DFT-r2SCAN predicts that NiPt3 [P-6m2] has a bulk modulus of 241 GPa.
r2SCAN+rVV10 gives C8H8Cl2N4Zn [Ccce] a bulk modulus of 21 GPa.
r2SCAN+U gives Zn9Mn3(PO4)8 [P-1] a bulk modulus of 79 GPa.
DFT-r2SCAN gives LaGaSi [P3m1] a bulk modulus of 74 GPa.